[HSE06] (001)-oriented Ba1 Ca1 O4 surface [P-1, #2], CaO₂-terminated, with O beneath, from the bulk band edges: electron affinity = -0.1 eV